[HSE06 on r2SCAN geometries] amorphous InGaZnO4 (a-InGaZnO4), O atom (bonded to 1 In, 1 Ga and 1 Zn; to 2 In and 1 Zn without the defect; 2.55 Å from the defect) at interstitial H (charge -1; as H on metal; nearest metals In at 1.8 Å, In at 2.0 Å, Ga at 2.7 Å, Zn at 2.7 Å and Zn at 3.0 Å) (remark: such values missed their lab check; a learned potential made the glass; usually not the lowest form at this charge; includes a lasting rearrangement of the glass): ¹⁷O quadrupole coupling C_Q (eQV_zz/h) = 2.20 MHz